PBE0-D3(BJ)//ωB97X-D3(BJ) predicts that the post-reaction complex of the ligand exchange Ti(CH3)Cl3 + Al(C2H5)3 → Ti(C2H5)(CH3)Cl2 + Al(C2H5)2Cl in the gas phase (singlet state) (remark: not checked against measurements) has an enthalpy at 298 K with respect to the infinitely separated reactants of -93.2 kJ mol⁻¹.

LAK ΔSCF on r2SCAN geometries gives an O atom (neighbours Ga at 1.85 Å (which has 4 O), Ga at 1.94 Å (4 O), In at 2.14 Å (5 O)) in amorphous indium gallium zinc oxide with an atomic ratio of In:Ga:Zn = 1:4:1 (non-defective cell, melt-quench realization 6) (remark: not checked against measurements; a learned potential made the glass) an O 1s core-level binding energy shift relative to the O average in the defect-free film of 0.76 eV.

HISS gives W on Zn's site near the interface of amorphous Al2O3 on amorphous InGaZn4O7 (0.0 Å into the amorphous Al2O3 from interface 1) (remark: one site in one model; one charge is only metastable; the same calculation in HSE06 missed its lab check) a (+2/+1) charge transition level above the VBM of amorphous InGaZn4O7 of 3.87 eV and a (+1/0) charge transition level above the VBM of amorphous InGaZn4O7 of 3.84 eV.

RPBE on rescaled r2SCAN geometries predicts that the V_Si–O complex in hexagonal tantalum disilicide [P6222] (remark: not checked against measurements) has a log₁₀ cv for 50% O trapping at 100 °C (cv in vacancies per host atom) of -22.8, a log₁₀ cv for 50% O trapping at 400 °C (cv in vacancies per host atom) of -12.8 and a log₁₀ cv for 50% O trapping at 800 °C (cv in vacancies per host atom) of -8.1.

GGA-PBEsol gives a kink in the [-111]-oriented step on the (211) surface of cubic molybdenum [Im-3m] (non-reconstructed (15 7 10) vicinal slab, 8.1 Å kink separation, 11.6 Å terrace width, mean for 12-coordinate molybdenum atoms counting bonds up to 3.25 Å) a displacement Δz from the ideal bulk site along the outward normal of the vicinal surface of 0.03 angstrom, an average bond length change relative to bulk of -0.9 % and a centre of the occupied d band (εd − EF) of -2.59 eV.

G0W0@ωB97X-D3(BJ)//ωB97X-D3(BJ) predicts that gaseous Si(nPr) (name: propylsilicon) (remark: not checked against measurements) has a binding energy of occupied level 13 counted down from the HOMO, degenerate levels counted once of 25.0 eV.

rev-vdW-DF2//r2SCAN+rVV10 gives the etch step CCl4(g) → CCl3 (on 2 Mg) + Cl (on 2 Mg), where the CCl3 is held only through its Cl, with no bond from its C to the surface (CCl4 breaking its C-Cl bond) on uncovered MgO (100) crystal face (1.41 nm² surface cell) (remark: not checked against measurements; a far lower form of the product probably exists) a reaction energy from separated reactants to product of 1.09 eV.

HSE06-D3(BJ)//r2SCAN+rVV10 gives the reaction Hf(PEt3)* + PEt3(g) → Hf(PEt3)2* at a top Hf atom (originally bonded to 6 F; already out on the surface, 6.3 Å from its lattice site) on fluorinated (-111)-oriented slab of monoclinic HfO2 with 18.3 × 10¹⁴ fluorine atoms per cm² (after surface restructuring, in a cell of 1.31 nm²) (remark: not checked against measurements; crowded by its periodic images; the surface has many rebuilt forms, and lower ones may exist; the surface is metastable, as it has a lower form) an energy of reaction for ligand uptake of -1.72 eV.